Simulation summary

## As dangling bond (backed by one As, one Ga and one In) with O in place of the As near the interface of Al2O3 on As-terminated In0.5Ga0.5As(001), 0.9 Å into the In0.5Ga0.5As from interface 1, the upper As-terminated (001) face of In0.5Ga0.5As against Al2O3
HISS results
remark: one site in one model; the same calculation in HSE06 missed its lab check
(+1/0) charge transition level above the VBM of In0.5Ga0.5As: 0.11 eV